Zr4SnSe5Te5 (P3m1), P_Se defect (site 5 of 5), substituted fraction x = 1/20; rVV10; mean density of states in a window of roughly ±0.4 eV centred on E_F: 0.327 states/eV per atom